* SnTe in R-3m: r2SCAN+rVV10 heat of formation -0.26 eV per atom [measured: SnTe (cubic, Fm-3m): formation enthalpy = -61 kJ/mol]
* barium magnesium tungstate in Fm-3m, temperature: 300: Boltzmann equation in PET-OMAD, on a structure that the potential relaxed and DFT didn't ratio of coherences' conductivity κC to total lattice thermal conductivity at 300 K (Boltzmann equation, machine-learned force field) 5 %, fractional four-phonon scattering rate Γ4/Γ_tot of heat-carrying phonons at 300 K from the Boltzmann transport equation (BTE) using an ML interatomic potential 9 %, phonon mean-free-path at a normalised accumulated thermal conductivity of 0.5 at 300 K (Peierls–Boltzmann equation, ML interatomic potential) 28.4 nm